When the rubidium yttrium indium bromide RbYIn₂Br₆ in No. 146 (+1.6% biaxial strain in the (10-10) plane, other dimensions held) is calculated with optB88-vdW, the calculated bandgap is 3.38 eV.

When the Ti-Nb-Cu-Al compound TiNbCu₄Al₂ in No. 123 is calculated with WC (remark: doubtful), the total magnetic moment per atom is 0.08 Bohr magnetons per atom.

We ran r2SCAN on the titanium ruthenium molybdenum nitride TiRu₂MoN₄ in No. 164 and found that its density of states within about 0.2 eV of the Fermi energy is 0.816 states/eV per atom.

We ran rVV10 on the magnesium chromium manganese boride MgCrMn₂B₄ in No. 47 and found that its heat of formation is -0.31 eV per atom.